Computed values

tantalum osmium boride (TaOs<sub>2</sub>B) (Pnma) by DFT-PBE => density ρ 18.24 g cm⁻³, energy relative to the most stable decomposition products 97 meV per atom, E<sub>coh</sub> 8.12 eV per atom, N(E<sub>F</sub>) 0.59 per eV per atom
lithium strontium copper nitride (Li<sub>2</sub>SrCu<sub>2</sub>N<sub>2</sub>) (I4<sub>1</sub>/amd) by DFT (r2SCAN) => density ρ 4.53 g cm⁻³, energy relative to the most stable decomposition products 2 meV per atom, E<sub>coh</sub> 3.63 eV per atom
Pt-Au-In compound PtAu<sub>7</sub>In<sub>2</sub> (Amm2), NM calculation by DFT (r2SCAN) => density ρ 16.74 g cm⁻³, E<sub>coh</sub> 3.59 eV per atom, N(E<sub>F</sub>) 0.287 per eV per atom
trirutile Li<sub>2</sub>TiF<sub>6</sub> by DFT (r2SCAN) => density ρ 3.08 g cm⁻³, E<sub>coh</sub> 4.96 eV per atom
tungsten molybdenum sulfide (WMo<sub>2</sub>S<sub>4</sub>) (C2/m) by r2SCAN+rVV10 => density ρ 7.55 g cm⁻³, energy relative to the most stable decomposition products 187 meV per atom, E<sub>coh</sub> 5.33 eV per atom, N(E<sub>F</sub>) 0.53 per eV per atom
thallium scandium telluride (TlScTe<sub>2</sub>) (I4/mcm) by r2SCAN+rVV10 => density ρ 6.27 g cm⁻³, E<sub>coh</sub> 3.80 eV per atom
CrTcCl6 (R-3) by r2SCAN+rVV10 => density ρ 3.65 g cm⁻³, energy relative to the most stable decomposition products 77 meV per atom, E<sub>coh</sub> 3.49 eV per atom, N(E<sub>F</sub>) 0.29 per eV per atom
TlTaF6 (P312) by DFT (r2SCAN) => density ρ 5.10 g cm⁻³, E<sub>coh</sub> 5.09 eV per atom